gas-phase reaction BH2Me → BH + CH4 by transition-state theory on CCSD(T)//PBE0-D3(BJ) (remark: not checked against measurements) => log10 of the high-pressure rate constant in s⁻¹ (200 °C) -29.7, log10 of the high-pressure rate constant in s⁻¹ (300 °C) -22.2, log10 of the high-pressure rate constant in s⁻¹ (400 °C) -16.8